Rb2SiH5F in I4mm, #107, V_Rb[0] defect, 36-atom supercell by r²SCAN → cell spin magnetic moment 1 μ_B, largest local spin magnetic moment μ_spin 0.035 μ_B
Ti2NbHfO8 in C222, #21 by r²SCAN → unit-cell parameter a 5.512 Å, lattice parameter b 9.924 Å, unit cell dimension c 5.509 Å
ordered Mg0.25Cd0.5Hg0.25S in I-42m, #121, P_S defect, sublattice concentration 1/16 by PBEsol → substitution energy 2.3 eV
Y2CaSe4 in Imma, #74, P_Se defect (4-fold site), sublattice concentration 1/32 by HSE06 (remark: doubtful: it includes the strain energy of another functional's geometry) → substitution energy 2.9 eV
YHSe2 in P21/m, #11 by HSE06+D3 → average interlayer spacing 8.489 Å
Fr2PtH4 in I4/mmm, neutral H vacancy, 28-atom cell, from the pure elements by HSE06 (remark: doubtful: it includes the strain energy of another functional's geometry) → E_f 1.5 eV
CoSi in Pnma, #62, (100) surface plane, 5.3 Å thick film by HSE06 → calculated band-gap energy 0.0 eV
MgZn2O3 in Amm2, Sn substituting for Zn (site 3 of 4), 1 in 8 by rVV10 → substitution energy 1.9 eV
AuPd7 in Fm-3m, #225 by PBEsol → unit-cell parameter a 7.806 Å
AlV2N in R-3m, #166, (11-20) surface plane, 8.6 Å thick film by r²SCAN → WF 3.9 eV
CaScGa in P4/nmm, neutral N interstitial, 24-atom cell by HISS → density of states within about 0.4 eV of the Fermi energy 0.523 states/eV per atom
ordered ScIn0.5Ga2Al0.5As4 in Pm, #6 by SCAN (remark: doubtful: it includes the strain energy of another functional's geometry) → ΔE_mix vs. Pm In3Ga4AlAs8 and Pm Sc3Ga4AlAs8 6.476 meV atom⁻¹
Al2ZnPt3Zr3 in Amm2, #38, (010) surface plane, 18.3 Å thick film by HSEsol+SOC → calculated band-gap energy 0.0 eV
InBiTe2 in R3m, (11-20) surface, 11.0 Å film by HSE06 → calculated minimum direct band gap 1.043 eV
ZrHf2Mg in P4mm, #99 by OFR2 (remark: doubtful: it includes the strain energy of another functional's geometry) → formation energy per atom 0.0 eV/atom
MoTa4, (100) film, slab thickness ca. 11 Å, Miller indices {210} referred to the underlying cubic lattice by HSE06 → calculated band-gap energy 0.0 eV
Zr3Y5N8 in R-3m, #166, V_Y[0] defect (site 2 of 3), 32-atom supercell by r²SCAN → average displacement of first-nearest-neighbor atoms away from the defect site 0.094 Å, maximum host-atom displacement 0.104 Å
Ga3Cu4MgCa2 in C222, #21, Li_Cu defect (site 2 of 3), sublattice concentration 1/12 by PBEsol → substitution energy 0.1 eV
InSbS in Cm, #8, sheet, layer count 1 by rev-vdW-DF2 (remark: doubtful) → IP 6.6 eV
Y6MoO12 in R-3 by PBEsol → static relative permittivity 27
TiCr2O4 in C2/c, #15, V_Ti[0] defect, 28-atom supercell by PBEsol+DMFT → largest long-lived d-shell local moment in the paramagnetic state 3.847 μ_B, maximum instantaneous local moment of a d shell 3.917 μ_B
ordered Ge0.875Si0.125 in Pm, #6, Ge_i[0] defect, 64-atom supercell by B3PW91 (remark: doubtful) → calculated largest eigenvalue gap in the neighborhood of the Fermi level 0.391 eV, cell spin magnetic moment 0.000 μ_B, largest local spin magnetic moment μ_spin 0.002 μ_B
Au2NiLa2 in C2/m, #12, (001) surface plane, 10.5 Å thick film by r²SCAN → WF 2.9 eV
Al2AgTi in P4/mmm, #123, Ti_Al[0] defect, 32-atom supercell, referenced to the pure elements by PET-OMat-S (machine-learned potential) → E_f 0.5 eV